Simulation summary

crystal, symmetry, case, theory, remark, result
Co3Pt2Al3, "R-3m, no. 166", -, EAM (force field), -, elastic constant C44 20.82 GPa; Poisson's ratio (Hill average) 0.423; longitudinal speed of sound in a polycrystal 4.040 km/s; transverse speed of sound in a polycrystal 1.477 km/s; elastic Debye temperature 211.4 K
K2ZnSnSe4, "I-42m, no. 121", at the lattice parameters of Tl2ZnSnSe4, DFT-HSE06, -, theoretical band gap 2.86 eV
IrCoNi2Si8, "R-3m, no. 166", under an applied pressure of 6 GPa, DFT-HSE06, -, theoretical band gap 0.00 eV
CSe2, P42/mnm, at 0.5 GPa, TM, doubtful, mean electron effective mass 0.88 electron masses
LuAlTa2N4O2, "Fmm2, no. 42", -, mBEEF, -, onset of strong absorption (10 per μm) 2.223 eV; reflectance at 589 nm 29.02 %; refractive index at 589 nm 3.279; extinction coefficient at 589 nm 0.410; refractive index at 193 nm 1.997; extinction coefficient at 193 nm 1.508
W3Si2, P4/mbm, -, r²SCAN+D3(BJ), -, density of states within about 0.2 eV of the Fermi level 0.520 states/eV per atom
CaFeSi2O6, C2/c, no spin, DFT-HSE06, -, theoretical band gap 4.58 eV
CaFeAgSi2, "I-4m2, no. 119", -, PBEsol+DMFT, not the ground state, largest lasting moment of a d shell in the paramagnet 1.358 μB; largest instantaneous moment of a d shell 2.082 μB; mass enhancement of the quasiparticles 2.634